We ran DFT-HSE06 on Ga₃MnY₂ (10-10) (space group P6₃/mmc, no. 194) (slab thickness = 14.3 Å) and found that its work function is 3.07 eV.
When Zr3MnAl3Si2 (space group P-62m) is calculated with r2SCAN+rVV10, the heat of formation is -0.62 eV per atom.
We ran DFT-PBEsol on a neutral Mgᵢ center in CMg₂NZr₄ (space group P-3m1, no. 164) (32-atom cell, μi = μi(pure element)) and found that its E_f is 1.36 eV.
When AlGa₅N₅P (space group P1, no. 1) is calculated with DFT-HSE06, the calculated density is 5.288 g cm⁻³, the average distance from each atom to its closest neighbor is 1.965 Å, the a-axis lattice constant is 5.677 Å, the unit-cell parameter b is 5.680 Å, the c-axis length is 6.260 Å and the average bond length from Al to its 3 closest atoms is 1.890 Å.
When an In_W center in triclinic CuO₄W (1 out of 4) is calculated with DFT-r2SCAN (remark: not the ground state), the a-axis lattice constant is 4.647 Å, the unit-cell parameter b is 4.935 Å, the c-axis length is 5.861 Å, the mean distance between the dopant and its 6 nearest neighbours is 2.210 Å and the change in cell volume per atom is -0.464 %.
We ran SG4 on Ca₂Pd₂Si (space group Fdd2, no. 43) and found that its electronic density of states near the Fermi level (within about 0.4 eV) is 0.411 states/eV per atom.
We ran MS-PBEl on K₃NbO₂S₂ (110) (space group Fmm2, no. 42) (slab thickness = 17.2 Å) and found that its ionization energy is 5.27 eV.
When a neutral Te_S center in GeIn₂STe₂ (space group P3m1, no. 156) (24-atom simulation cell) is calculated with r2SCAN+SOC, the electronic density of states near the Fermi level (within about 0.4 eV) is 0.326 states/eV per atom.